Calculated properties

Formula & Space group & Functional & Index of refraction (n) & Birefringence Δn \\
\hline
Cr6 La1 Lu3 O24 & No. 5 & r2SCAN, of the electrons alone, at long wavelengths & 1.960 & 0.109 \\